Crystal	Symmetry	Functional	Shear modulus [GPa]	Young's modulus [GPa]
Ta4Ru	I4/m, No. 87	r²SCAN	82	221